DFT results

formula	space group	system	method	remark	result
CsLi2AsBr6	No. 148	-	r2SCAN+SOC	-	ΔH_f -1.40 eV/atom
MgV2O6	C2/m	-0.8% biaxial strain in the (001) plane	PET-MAD-S 1.6+D3(BJ) (machine-learned potential)	-	elastic strain energy 0.430 meV per atom; mean in-plane stress σ_∥ (positive = tensile) -0.598 GPa
cesium rubidium vanadium nitride CsRbV2N4	No. 216	-2% axial strain in the [110] direction	PBEsol	-	volume per atom 17.4 Å³/atom
scandium zirconium nitride ScZr3N	No. 221	-	HSE06	-	ΔH_f -0.76 eV/atom
HfMo2SiC4	No. 156	-	LAK	-	D(E) averaged from about 0.2 eV below to about 0.2 eV above E_F 0.329 states/eV per atom
copper indium zirconium selenide CuInZrSe3	No. 11	-	PBEsol	-	polycrystalline shear modulus in the Voigt-Reuss-Hill approximation 24.92 GPa; aggregate Young's modulus Y (VRH) 61.58 GPa; Poisson's ratio (Hill) 0.236; longitudinal acoustic velocity (polycrystalline average) 3.446 km s⁻¹; speed of sound (shear waves, polycrystal) 2.027 km s⁻¹; Debye characteristic temperature from elastic data 234.8 K
intermetallic WRh2	No. 71	-	HSE06	-	ΔH_f -0.25 eV/atom
Y2N	P-3m1	-	r2SCAN+rVV10	-	volume per atom 21.1 Å³/atom
lanthanum zinc oxide La4Zn2O	No. 139	-	PBEsol	-	bulk modulus B_0 60 GPa
V2TiSiC4	No. 156	+2.25% axial strain in the [0001] direction	r²SCAN	-	volume per atom 11.6 Å³/atom
Zr2PdZn3In2	P-4m2	-	SCAN+rVV10	doubtful: it includes the strain energy of another functional's geometry	ΔH_f -0.33 eV/atom
Cd2ZnS2Te	Imm2	-	PET-OMAD-S (machine-learned potential)	-	ΔH_f -0.55 eV/atom